Simulation summary

1. Sc2Ge2O7 (Fd-3m): PBE0 net spin moment 0.0 Bohr magnetons per atom
2. LiBaB₃S₆ (Cc): r2SCAN+rVV10 modulus of rigidity 11 GPa, modulus of elasticity 28 GPa
3. Hg₂WO₄ (C2/c), temperature: 900, carriers: holes, doping: 19: r2SCAN+U AMSET peak σS² along the most favorable axis divided by σS² along the least favorable axis at equal p-type doping and 900 K 3.9, peak p-type ZT at 900 K with an assumed lattice thermal conductivity 0.25, hole deformation potential 4.1 eV, electronic relative permittivity εel provided to AMSET 5.6, zero-frequency dielectric constant ε(0) given to AMSET 16.0
4. GeSi₂S₆ (C2/c), (201̄) surface: DFT (r2SCAN) E_surf 0.2 J m-2